Si: silicon with 1 In and 2 Si added, in charge state +2, structure 5bba5c was studied in r²SCAN, where its E − E_initial equals -1.29 eV.